Calculated properties

* interstitial oxygen in the asymmetric Σ17 (1 -5 5)/(-7 -1 1) boundary with 61.9° misorientation in fluorite-structured CoSi2, site ranked 55 of 77 from the most stable by a learned potential, 0.99 solute atoms per nm²: r2SCAN + Landauer transport (remark: this method missed its lab check on pure metals' clean boundaries; may depend on the cell's size; without spin, though a magnetic state lies lower; may not be converged) ΔRA relative to the clean boundary 0.39 fΩ m², specific resistance (resistance × area) 3.36 fΩ m², electron reflection coefficient R (mean), (1 -5 5) side incidence 72.9 %, electron reflection coefficient R (mean), (-7 -1 1) side incidence 72.6 %, Landauer conductance per unit cross-sectional area 0.2168 ×10¹⁵ S/m²
* dissociative electron capture by gaseous IrFCl to give IrCl + F⁻: B2GP-PLYP-D3(BJ)//ωB97X-D3(BJ) (remark: not checked against measurements) thermochemical threshold at 0 K 1.23 eV
* the reaction SiHF3* → SiHF2* + F* on Si-terminated C54-TiSi2(111): rev-vdW-DF2 (remark: this method missed its lab check; a pose with a barely broken bond is lower; a lower path, on which other bonds change too, may exist) ETS − EIS, with the adsorbed reactant as initial state 1.12 eV
* gaseous IrH, name: iridium monohydride: B2GP-PLYP-D3(BJ)//ωB97X-D3(BJ) (remark: the singlet is spin-contaminated, so the true gap is probably about twice this) ΔE_elec(singlet − triplet) 0.26 eV
* the reaction NH3* + Cl* → NH2* + HCl* on Si-terminated NbSi2(10-12): optB88-vdW//rev-vdW-DF2 (remark: the same calculation in rev-vdW-DF2 missed its lab check) activation energy relative to the separately adsorbed reactants 1.33 eV
* wurtzite AlN with Lu on 33.3% of the cation sites, (0001) film at +1% biaxial strain, one quasi-random Al32Lu16N48 cell: PBEsol (remark: not checked against measurements) low-frequency dielectric constant for E ⊥ c, clamped cell 9.97, ε33^S (static) 13.64
* H_i in a-In-Ga-Zn-O (In:Ga:Zn = 5:1:3), charge -1, as a hydroxyl whose O is bonded to Zn at 2.17 Å, In at 2.21 Å, In at 2.28 Å, with the next O 1.82 Å from H: r2SCAN (remark: a learned potential made the glass; this method's wavenumbers just missed their lab check) harmonic ν(O-H) 3217 cm-1, O-H bond length 0.994 Å, q_Bader(H) 0.61 e
* NiAl (Pm-3m), Au_Al: optB86b-vdW on r2SCAN geometries (remark: not checked against measurements) E_sol(Au), μ_Au = E_bulk(Au), μ_Al = E_bulk(Al) 1.30 eV
* low-density amorphous structure of InGaZnO4 at 5.53 grams per cubic centimetre, O atom (neighbours Zn at 1.90 Å (which has 4 O), Zn at 1.96 Å (4 O), Zn at 1.98 Å (4 O), Zn at 2.05 Å (5 O); 2.6 Å from the defect) at interstitial H (charge -1; as H on metal; nearest metals Zn at 1.6 Å, Zn at 1.7 Å, Zn at 2.5 Å, Zn at 2.9 Å and Zn at 3.1 Å): LAK on r2SCAN geometries (remark: such values missed their lab check; a learned potential made the glass; usually not the lowest form at this charge; includes a lasting rearrangement of the glass) ¹⁷O quadrupole coupling constant (C_Q) 2.29 MHz, EFG tensor asymmetry 0.47
* gas-phase reaction Ni(acac)2 → Ni(acac) + acac, acac: acetylacetonato: a collision-limit estimate on CCSD(T)//PBE0-D3(BJ) (remark: not checked against measurements; a ground state's spin is unsure) upper bound on log10(k∞/s⁻¹) at 200 °C -20.2, upper bound on log10(k∞/s⁻¹) at 300 °C -12.8, upper bound on log10(k∞/s⁻¹) at 400 °C -7.7
* rutile GeO2 (P4_2/mnm), P_O: G₀W₀@r2SCAN + r2SCAN relaxation energies (remark: the host's gap may be too narrow; not converged with the cell's size; not checked against measurements) charge-state transition level (-/0) referenced to the VBM 3.78 eV
* N_O in a-Ga2O3, at an O site originally bonded to Ga at 1.83 Å, Ga at 1.90 Å, Ga at 1.93 Å: DD-PBE0 (remark: a learned potential made the glass; not checked against measurements, and a related check on crystals missed; one site in one model) charge-state transition level (-/+) under the CBM 2.09 eV, charge-state transition level (-/+) referenced to the VBM 2.65 eV
* Te-substituted Pca2₁ HfO2, 6.25% of cation sites, stress-free, one quasi-random Hf30Te2O64 cell: r2SCAN (remark: not checked against measurements) a-axis length 5.272 Å, b-axis length 5.049 Å, unit-cell dimension along the c axis 5.071 Å
* amorphous HfO2 with 6.7 OH groups/nm², O atom (bonded to C and Si, and to Hf of the surface; one of 2 alike) of intact adsorbed Si(OEt)4, coverage 0.84 per nm²: r2SCAN on r2SCAN+rVV10 geometries (remark: one small patch, and a learned potential made the glass; a bond of the surface opens) O Bader charge (ground state) -1.38 e, Bader charge of O with the core hole (hole charge included) -0.81 e, adsorbate Bader electron gain in the core-hole state (overstates charge transfer) 0.15, full span of initial-state O 1s XPS shifts within the set of like atoms (highest − lowest) 0.11 eV
* TiSi(210) surface step from Si3H8* + Br* to SiH3SiH2SiH2* + HBr* (reaction on the Si-terminated slab, bulk cell b < c < a): optB88-vdW//rev-vdW-DF2 (remark: the same calculation in rev-vdW-DF2 missed its lab check; an adsorbate has partly split; a lower path, on which other bonds change too, may exist) activation energy relative to the separately adsorbed reactants 1.71 eV
* the gas-phase dissociation Sb(vinyl)2⁺ → Sb(vinyl)⁺ + C2H3: ωB97M-V//ωB97X-D3(BJ) (remark: not checked against measurements) dissociation energy D_0 3.33 eV
* Ru/o-ZrO2/Ru stack in short circuit ((111)-oriented Pca2_1 film, (0001)-oriented metal), 6 cation planes thick, hcp Ru strained to fit the film, abrupt single-domain model, polarization counted from cubic fluorite, polarized from bottom to top, with one O vacancy in the outermost layer at the bottom interface, one per 46 Å², neutral cell: RPBE on r2SCAN+rVV10 geometries (remark: not checked against measurements) VFE (uncorrected, relative to O2 at 0 K) 3.09 eV
* SiH* on Ru(0001), 1.02 nm² cell: optB88-vdW//rev-vdW-DF2 (remark: lies above a mixture of thinner and denser layers in rev-vdW-DF2) average formation energy per adsorbate with respect to SiH4 and H2 gases, 3.9 adsorbates/nm² -1.61 eV
* HfO2 in the antipolar Pbca structure with a cation-site Ti doping level of 6.25%, clamped to the polar phase's (001) plane at -1% biaxial strain, in its own lowest orientation, one quasi-random Hf30Ti2O64 cell: r2SCAN+rVV10 (remark: not checked against measurements) energy difference from the polar Pca2_1 film, E − E_film(Pca2_1) -23.7 meV per formula unit
* zinc-blende GaSb (F-43m), Te on Sb's site, in the growth that favours it most, with chemical potentials relative to the elements of -0.83 eV for Te and -0.42 eV for Sb: r2SCAN+rVV10 with HSE06 band edges + a hydrogenic model with r2SCAN's band mass (remark: an unsure finite-size correction; not checked against measurements) E_f(q = 0, EF = E_VBM) 0.93 eV
* gas-phase dissociative electron attachment e⁻ + SnCl3(OEt) → SnCl2(OEt) + Cl⁻: ωB97M-V//ωB97X-D3(BJ) (remark: not checked against measurements) thermochemical threshold at 0 K 0.02 eV
* β-Si3N4 (0001) facet functionalized with NH2 at 6.0/nm² and NH at 6.0/nm², I atom (bonded to Si) of intact adsorbed SiH2I2, coverage 0.67 per nm²: PBEsol ΔSCF on r2SCAN+rVV10 geometries (remark: not checked against measurements) I 3d5/2 binding energy shift relative to I bonded to Si in gas-phase SiH2I2 -2.75 eV
* MoO2Cl2* on H-precovered Mo(321), 10.8 H nm⁻², 1.11 nm² cell: rev-vdW-DF2 (remark: a pose with a barely broken bond is lower; an adsorbed state may be short-lived; it may split as it lands) shortest Mo(adsorbate)–Mo(surface) bond length 2.60 Å, smallest bond length between Cl of the adsorbate and Mo of the surface 2.47 Å, smallest bond length between O of the adsorbate and Mo of the surface 2.01 Å, maximum Mo–Cl bond distance in the adsorbate 2.43 Å, maximum Mo–O bond distance in the adsorbate 2.12 Å
* O vacancy in a stack of monoclinic HfO2(010) sandwiched between TiN(001) electrodes, 7.2 Å from the electrode's outer plane at interface 2, in the monoclinic HfO2, at a site bonded to 3 Hf, 9.4×10¹³ per cm²: r2SCAN (remark: one site in one model; not checked against measurements) E_f at the electrode's EF (O2 molecule reference) 6.88 eV, E_scav of this O onto an interior N site of the electrode, that N pushed towards or into the interface (negative = favourable) 6.97 eV, ΔE(O at this site + existing V_N in electrode → O on the N site), negative if downhill 2.32 eV, energy to move O from this site to the nearer interface (negative if favorable) 1.01 eV